DFT results

Q: What does r2SCAN-D4/SMD//B3LYP-D4 give for the Ge–Cl bond-breaking reaction of Ge(OH)₃-Cl with HF in water (microsolvated by 3 extra waters, 1 mol/L etchant, associative route) (remark: this method missed its lab check; in ωB97M-V/SMD it lies below a neighboring minimum, so is no barrier from that side)?
A: The Gibbs energy of the third transition state relative to the separated reactants (Ge-Cl breaks and H transfer, 25 °C) is 6.9 kJ/mol.